{"formula": "Rh4Pt5", "sg": "I4/mmm", "xc": "GGA-PBEsol", "heat of formation [eV atom⁻¹]": 0.0}
{"formula": "La6In2O", "sg": "Fm-3m", "case": "neutral In vacancy, 36-atom cell, from the pure elements", "xc": "HSE", "remark": "doubtful: it includes the strain energy of another functional's geometry", "defect formation energy [eV]": 3.5}
{"formula": "BaAlSnH", "sg": "P3m1", "case": "(11-20) surface, 11.4 Å film", "xc": "HISS", "calculated Eg [eV]": 0.8}
{"formula": "W₂RuNi (100)", "sg": "I4/mmm", "case": "3.8 Å slab", "xc": "MS1", "WF [eV]": 4.3}
{"formula": "Y₂ScGe₂ (100)", "sg": "P4/mbm", "case": "7.3 Å slab", "xc": "GGA-PBEsol", "WF [eV]": 3.1}
{"formula": "CoPdNi₂", "sg": "P4/mmm", "xc": "PET-OMat-S (machine-learned potential)", "minimum optical phonon frequency ω_min at the Γ point (imaginary modes negative) [1/cm]": 116.4}
{"formula": "ScCo₄Sn₂Ge₄", "sg": "I-42m", "xc": "GGA-PBEsol", "incompressibility [GPa]": 139}
{"formula": "In₇AlP₇As", "sg": "Pm", "case": "neutral P vacancy (V_P) (site 2 of 7), 32-atom supercell, referenced to the pure elements", "xc": "GGA-PBEsol", "defect formation energy [eV]": 2.2}
{"formula": "InGaAl3N5", "sg": "Cm", "case": "C substituting for N (next to 2 Al, 1 Ga and 1 In), 1 in 15", "xc": "BLYP", "total spin magnetic moment of the cell [μ_B]": 0.999, "maximum site-projected spin moment [μ_B]": 0.252}
{"formula": "BaSrSi (110)", "sg": "F-43m", "case": "8.2 Å slab", "xc": "DFT-LDA", "remark": "doubtful", "WF [eV]": 2.2}
{"formula": "CdZn₄O₅", "sg": "I-4m2", "case": "Cu on the Cd site (Cu_Cd), substituted fraction x = 1/5", "xc": "HSE", "remark": "doubtful: it includes the strain energy of another functional's geometry", "substitutional energy [eV]": 1.1}
{"formula": "Ti3Pt2NiSi3", "sg": "P3m1", "case": "(11-20) surface, 8.1 Å film", "xc": "r²SCAN", "valence band maximum below the vacuum level [eV]": 4.2}
{"formula": "MgZn2Al3Sb3Te3", "sg": "Cm", "xc": "WC", "conduction-band effective mass [m0]": 0.09}
{"formula": "Ni2Nb4S8Te3Se", "sg": "P1", "xc": "r2SCAN+D3(BJ)", "mass per unit volume [g/cm^3]": 5.335, "average nearest-neighbor distance [Å]": 2.374, "lattice parameter a [Å]": 6.537, "unit-cell parameter b [Å]": 6.685, "unit-cell edge length c [Å]": 9.258, "mean bond length at the Se site for 3-fold coordination [Å]": 2.523}
{"formula": "Ta3Nb8", "sg": "C2/m", "xc": "r²SCAN", "lattice parameter a [Å]": 13.58, "unit-cell parameter b [Å]": 4.670, "unit-cell edge length c [Å]": 7.217}
{"formula": "PtAg₂Cu₃ (11-20)", "sg": "R3m", "case": "6.8 Å slab", "xc": "r²SCAN", "surface energy σ [J/m^2]": 1.4}
{"formula": "vanadium monoxide (001)", "sg": "P4/nmm", "case": "4.5 Å slab", "xc": "HSE", "remark": "doubtful", "WF [eV]": 3.3}
{"formula": "Mg₅Si₃", "sg": "Fmmm", "case": "As on the Si site (As_Si) (5-fold site), substituted fraction x = 1/12", "xc": "HISS", "D(E) averaged from about 0.4 eV below to about 0.4 eV above EF [states/eV per atom]": 0.202}
{"formula": "Sc6RuP2", "sg": "P31m", "xc": "mBEEF", "D(E) averaged from about 0.4 eV below to about 0.4 eV above EF [states/eV per atom]": 0.989}
{"formula": "Bi₃InS₆", "sg": "Cmc2₁", "case": "F on the S site (F_S) (site 1 of 4), substituted fraction x = 1/24", "xc": "r2SCAN+D3(BJ)", "remark": "doubtful: it includes the strain energy of another functional's geometry", "substitutional energy [eV]": -1.5}
{"formula": "ScCu5Ga6Si", "sg": "Cm", "case": "close pair", "xc": "r2SCAN+D3(BJ)-ATM+SOC", "D(E) averaged from about 0.4 eV below to about 0.4 eV above EF [states/eV per atom]": 0.253}
{"formula": "SrTe₂ (100)", "sg": "I4/mcm", "case": "6.9 Å slab", "xc": "HSE", "surface energy σ [J/m^2]": 0.4}
{"formula": "vanadium disilicide", "sg": "I4/mmm", "case": "Pb on the Si site (Pb_Si), substituted fraction x = 1/18", "xc": "PBEsol+DMFT", "largest paramagnetic-state d-shell local moment at long times [μ_B]": 0.160, "largest instantaneous d-shell moment m_inst [μ_B]": 1.850}
{"formula": "Zr2VCN2", "sg": "Imm2", "case": "(010) surface, 9.0 Å film", "xc": "r²SCAN", "WF [eV]": 2.8}